Computed values

We ran r2SCAN meta-GGA on NaGe2N3 in Imm2, #44 and found that its magnetization M is 0.00 μB/atom.